A surface O atom (bonded to Ir, and to C of the adsorbate; 0.8 Å above the adsorbate-free surface's top heavy atom) beside reacted EtCOOH (split into C3H5O (on Ir and O) and OH (on Ir)) on 0.25 ML O(fcc)/Ir(111)-(2×2) (at a coverage of 0.98/nm²) was studied in r2SCAN ΔSCF on r2SCAN+rVV10 geometries (remark: its lab check passed, but had no case like this; other products may be lower), where its core-level O 1s binding energy (from the Fermi level, calibrated to one measured line) equals 531.04 eV. A Ge–vacancy defect pair (Ge_Si–V_Si) in β-Si3N4 [P6_3/m] (charge -1, spin 1/2, about C1 symmetry, nucleus: Si with 4 N at 1.69 to 1.75 Å, 1.69 Å from the atom with the most spin) was studied in PBEsol on HSE06 geometries, where its net spin on the atom (in its Voronoi cell) equals 0.001 electrons. an O2 molecule at an interstitial site in amorphous InGaZnO with an In:Ga:Zn ratio of 2:3:1 (site: beside a void, form at q = 0: triplet O2, metal bonds: none on either O, EC − EF = 0 eV, reference: O2(g)) was studied in HSE06 hybrid DFT (remark: a learned potential made the glass; not checked against measurements, and a related check on crystals missed; without dispersion; one site in one model; includes a lasting rearrangement of the glass), where its formation energy (charge -2) equals -0.49 eV. the P21/c monoclinic phase of ZrO2 with Sc dopants on 3.12% of cation sites and V co-dopants on 3.12% (zero stress, one Zr30ScVO64 special quasirandom structure (SQS)) was studied in r2SCAN+rVV10, where its effective coordination number of O equals 3.3 and its mean bond length of O equals 2.123 Å. A surface Mo atom (bonded to O and 10 Mo, and to O of the adsorbate; 1.1 Å below the adsorbate-free surface's top heavy atom) beside intact adsorbed H2O on O(2×1)/Mo(110) with threefold-hollow adsorption at θ_O = 0.5 (at a coverage of 0.89/nm²) was studied in PBEsol ΔSCF on r2SCAN+rVV10 geometries, where its core-level Mo 3d5/2 binding energy (from the Fermi level, calibrated to one measured line) equals 228.12 eV and its core-level Mo 3d5/2 binding-energy shift (relative to the substrate's own line) equals 0.22 eV. Within r2SCAN meta-GGA, cubic Ir3Ge7 [Im-3m] (geometry optimized at the r²SCAN level) is found to have a ballistic conductance per area (across the (001) plane) of 0.0559 ×10¹⁵ S/m², a ballistic conductance per area (across the (110) plane) of 0.0545 ×10¹⁵ S/m² and a ballistic conductance per area (across the (111) plane) of 0.0546 ×10¹⁵ S/m². Within LAK ΔSCF on r2SCAN geometries, a Zn atom (neighbours O at 1.93, 2.00 and 2.01 Å; H at 1.65 Å; nearest metal Zn at 2.66 Å; 1.65 Å from the defect) at an O vacancy holding one H (charge -1; as H on metal; the missing O was bonded to 2 Ga and 1 Zn; nearest metals Ga at 1.6 Å, Ga at 1.7 Å, Zn at 2.1 Å, Zn at 2.6 Å and Zn at 3.5 Å) in amorphous GaZnO_x (Ga/Zn = 1/2) (remark: not checked against measurements; a learned potential made the glass; metals trap two of the electrons, and in HSE06 such forms are almost never as stable as charge +1; without the cell's charged background, about 0.2 eV higher per unit of positive charge) is found to have a core-level Zn 2p binding-energy shift (relative to its element's mean in the defect-free film) of -0.31 eV. the gas-phase ion-pair formation e⁻ + SiH2(OMe)2 → SiH2(OMe)⁺ + OCH3⁻ + e⁻ was studied in PBE0-D3(BJ)//ωB97X-D3(BJ) (remark: not checked against measurements), where its thermochemical threshold energy at 0 K equals 10.47 eV. The reaction Co(Me2amd)2* → Co vacancy + Co(Me2amd)2(g) (Me2amd = N,N'-dimethylacetamidinate) at a top Co atom (originally bonded to 5 Cl) on CoCl2(10-14) (1.49 nm² cell) was studied in HSE06-D3(BJ)//r2SCAN+rVV10 (remark: not checked against measurements; another spin state is close in energy), where its desorption energy of the etch product equals 3.17 eV. Within r2SCAN+rVV10//rev-vdW-DF2, the reaction CF3* → CF2* + F* on W(110) (remark: not checked against measurements) is found to have a reaction energy (each species adsorbed separately) of -1.04 eV. the reaction TaI5* + AlCl2* → TaI4* + AlCl2I* on Al-terminated Al3Ta(110) was studied in rev-vdW-DF2, where its Ta-I distance in the transition state (breaking bond) equals 3.31 Å, its I-Al distance in the transition state (forming bond) equals 3.00 Å, its magnitude of the transition state's imaginary frequency (rigid slab) equals 45 cm-1, its net Bader charge on the adsorbate in the transition state equals -2.48 e and its zero-point correction to the forward barrier equals 0.00 eV. Within RPBE//rev-vdW-DF2, CH3/Rh(111) (1.01 nm² of surface per periodic cell) (remark: a forced packing, past saturation) is found to have a mean adsorption energy per adsorbate (negative if bound) (10.9 per nm²) of -0.82 eV and a mean adsorption energy per adsorbate (negative if bound) (11.9 per nm²) of -0.63 eV.